DFT results

When Na₂CdSiSe₃S (Cm, No. 8) is calculated with r²SCAN+D3(BJ) (remark: doubtful: it includes the strain energy of another functional's geometry), the mixing energy relative to Na₂CdSiSe₄ and Na₂CdSiS₄ in the I4̄2m structure is 1.997 meV/atom.